Computed values

Crystal, System, Functional, Remark, Result
Ti–O bond rupture upon OH⁻ attack on the Ti-silicate model compound Ti(OH)3-OSi(OH)3 in aqueous media, "3 further explicit waters, etchant at 1 mol/L, hydrolysis", ωB97M-V/SMD//B3LYP-D4, "this method missed its lab check; the vibrations don't confirm a saddle; includes the metal's uptake of water; the metal may hold too few waters; forms with a further bridge, which can be much lower, were left out", free energy change from the separate reactants to the Ti-O bond-breaking transition state at 25 °C -20.0 kJ/mol
Zr-O bond-breaking step in wet etching of ZrO2 (modeled by the Zr(OH)3-OZr(OH)3 cluster) by liquid water, "2 further explicit waters, in pure water, hydrolysis", r²SCAN-D4/SMD//B3LYP-D4, "this method missed its lab check; in ωB97M-V/SMD it lies below a neighboring minimum, so is no barrier from that side; includes the metal's uptake of water; the metal may hold too few waters; forms with a further bridge, which can be much lower, were left out", free energy change from the separate reactants to the Zr-O bond-breaking transition state at 25 °C -16.2 kJ/mol
the aqueous cleavage of the Ge-Si bond of GeH2(OH)-SiH3 (a cluster model of SiGe) by HF with H3O⁺, "3 further explicit waters, etchant at 1 mol/L, its parts already together, direct path with no adduct", LC-ωPBE-D3(BJ)/SMD//B3LYP-D4, this method missed its lab check, free-energy barrier from the separated reactants at 25 °C for forming Ge–F and breaking Ge–Si with 3 H transfers 181.1 kJ/mol; ΔG of the product complex vs. separated reactants (25 °C) -10.4 kJ/mol
Si–N bond cleavage in water of the SiRN model cluster Si(SiH3)3–NHSiH3 by H3PO4, "3 further explicit waters, etchant at 1 mol/L, direct path with no adduct", ωB97M-V/SMD//B3LYP-D4, "this method missed its lab check; no saddle was found, so a constrained structure stands in for it", "Gibbs free energy of the transition state (Si–O formation, Si–N cleavage) relative to the separated reactants at 25 °C 56.5 kJ/mol"